Computed values

Compound, Space group, Functional, Result
KNiIO₆, "P312, #149", HSE06, calculated band gap 3.28 eV
YScPd, "Pnma, #62", r2SCAN, average partial charge on yttrium by Bader partitioning 1.46 e; average partial charge on scandium by Bader partitioning 1.36 e; average partial charge on palladium by Bader partitioning -2.82 e
C₁₆H₁₅BrN₂OS₂, "P1̄, #2", HSE06, calculated lowest direct bandgap 2.96 eV; calculated E_gap with SO coupling 2.86 eV
Y₄Cu₇O₁₆, "P1̄, #2", r2SCAN, V/N 11.1 Å3/atom